DFT results

| Formula | Space group | System | Method | Computed bandgap energy [eV] |
|---|---|---|---|---|
| cesium niobium oxide Cs3NbO8 | I-42m | using the Rb3NbO8 cell parameters | DFT (PBE) | 2.96 |
| Mg3HgSTe3 | Pmm2 | -0.5% uniaxial strain along [100] | PBE0+D3(BJ)-ATM | 2.62 |
| potassium magnesium scandium nitride KMgScN2 | P-4m2 | uniaxial strain ∥ [001]: +1.6% | PBE+rVV10L | 1.38 |
| ordered SnS0.5Se1.5 | P-3m1 | P-3m1-type order, 25% pairs of dissimilar atoms | HSE06@PBE | 1.19 |
| ruthenium niobium nitride Ru2Nb3N5 | R-3m | P = 12 GPa | DFT (r2SCAN) | 0.00 |
| strontium titanium niobium oxide Sr2TiNbO6 | P4/mmm | ε_biax = -1.5% in the (001) plane | WC | 0.00 |
| PbCd5S2Se4 | Cm | uniaxial strain ∥ [010]: +0.75% | DFT (LDA) | 0.55 |
| ordered Na0.75Li0.25S | P-3m1 | ε_biax = +2.4% in the (0001) plane | DFT (LDA) | 1.26 |
| tin cadmium oxide SnCdO2 | P4mm | - | r²SCAN+D3(BJ) | 0.70 |
| TiNbCo4 | F-43m | - | revPBE | 0.00 |
| ZrPtSn | F-43m | - | GW (G0W0@PBE) | 1.21 |
| niobium molybdenum sulfide NbMoS4 | - | 2D form, uniaxial strain of +3% in the sheet plane, transverse to the shortest primitive vector, no Poisson relaxation | DFT (PBEsol) | 0.00 |
| Ga4Al2P3Sb3 | P-4m2 | - | HSE06@PBE | 0.85 |
| ordered AlP0.5Sb0.5 | P-4m2 | - | hybrid DFT (HSE06) | 1.27 |
| ordered AlIn0.5Ga0.5O3 | R3 | ε_biax = -2% in the (0001) plane | DFT (LDA) | 2.93 |
| silver tantalum oxide AgTaO3 | R-3c | uniaxial strain ∥ [1-100]: +4.5% | HSE06@PBE | 3.68 |